Ga4NiGd (#63) was studied in DFT-r2SCAN, where its density equals 8.07 g/cm^3, its energy above the convex hull of competing phases equals 9 meV atom⁻¹, its cohesive energy (E_coh) equals 3.89 eV atom⁻¹ and its density of states at the Fermi level equals 0.30 per eV per atom. Within DFT-r2SCAN, ZrC (#194) is found to have a density of 6.22 g/cm^3, a cohesive energy (E_coh) of 7.09 eV atom⁻¹ and a density of states at the Fermi level of 0.26 per eV per atom. Experimentally, ZrC (cubic face-centered, Fm-3m) has a density of 6.6 g/cm³. Experimentally, ZrC (cubic, Fm-3m) has a cohesive energy of 7.92 eV per atom (atomization energy from thermochemical data at 298 K). NiAg2LiSbO5 (#12) was studied in r2SCAN+U, where its density equals 6.30 g/cm^3 and its energy above the convex hull of competing phases equals 10 meV atom⁻¹. Within r2SCAN+rVV10, YF3 (#194) is found to have a density of 5.61 g/cm^3, an energy above the convex hull of competing phases of 347 meV atom⁻¹ and a cohesive energy (E_coh) of 5.95 eV atom⁻¹. In the lab, YF3 (Pnma) shows a density of 5.069 g/cm³ and a cohesive energy of 6.14 eV per atom (heats of formation). Al2CaSi2 (#164) was studied in DFT-r2SCAN, where its density equals 2.38 g/cm^3 and its density of states at the Fermi level equals 0.09 per eV per atom. VZrSi (#139) was studied in DFT-r2SCAN, where its density equals 5.77 g/cm^3 and its density of states at the Fermi level equals 0.49 per eV per atom. Na2RbBO3 (#59) was studied in DFT-r2SCAN, where its density equals 3.04 g/cm^3, its energy above the convex hull of competing phases equals 81 meV atom⁻¹ and its cohesive energy (E_coh) equals 4.58 eV atom⁻¹. RhNiRa2O6 (#225) was studied in r2SCAN+U, where its density equals 8.72 g/cm^3 and its energy above the convex hull of competing phases equals 66 meV atom⁻¹.